Simulation summary

Within DFT-LDA, As2S3 (Pnma) is found to have an electron band mass of 0.36 mₑ. Within rev-vdW-DF2, Mo1 S1 Se1 Te2 W1 (P3m1, #156) is found to have a ρ of 8.129 g/cm^3, a ⟨d_NN⟩ of 2.573 Å, a lattice parameter a of 3.383 Å, a c lattice constant of 13.32 Å, a mean Te–neighbor distance (3 nearest neighbors) of 2.726 Å and a mean S–neighbor distance (3 nearest neighbors) of 2.442 Å. Within GGA-PBE, the (110) surface of silicon(IV) oxide (I-4, #82) (d_slab = 12.5 Å) is found to have a ⟨d_NN⟩ of 1.616 Å, a height difference between the highest and lowest nuclei in the film of 11.91 Å and a minimum nearest-neighbour distance of 1.533 Å. Al1 Ga1 N2 (P4/mmm, #123) was studied in CHGNet 0.3.0 (machine-learned potential), where its volume equals 9 Å³ per atom. The neutral Sn vacancy (V_Sn) (next to 3 Se and 3 Te) in S2 Se1 Sn2 Te1 (P3m1, #156) (24-atom supercell, -0.75% in-plane biaxial strain, (0001)-oriented in the ordered crystal's frame, pure-element reservoirs) was studied in MACE-MPA-0 (machine-learned potential) (remark: doubtful: it includes the strain energy of another functional's geometry), where its defect formation enthalpy ΔH_f equals 2.1 eV. Within SCAN, B substituting for C in Y2CH2 (P-3m1) (1 in 6) is found to have a density of electronic states g(E) within roughly 0.4 eV on either side of the Fermi level of 0.272 states/eV per atom. Cd2 Cl1 P1 (R3m, #160) was studied in PBE0, where its computed widest gap in the density of states around E_F equals 0.917 eV and its computed energy gap between occupied and unoccupied states equals 0.917 eV. Within DFT-LDA, Se substituting for Cl (Se_Cl) in Cl1 Cs1 O3 (P21/m, #11) (with 25% selenium) is found to have a total spin magnetic moment of the cell of 1 Bohr magnetons and a maximum site-projected spin moment of 0.144 Bohr magnetons.